orthorhombic NbTiGe2Si2 (space group F222); DFT (PBE); density 6.160 g/cm³; mean distance to the nearest neighbour 2.595 Å; lattice constant a 4.941 Å; lattice constant b 8.541 Å; lattice constant c 8.743 Å; mean distance from the Nb site to its 10 nearest neighbours 2.764 Å